According to DFT (LDA), the (110) surface of LaYAgAl (space group P4mm) (7.6 Å film) has a work function of 3.39 eV.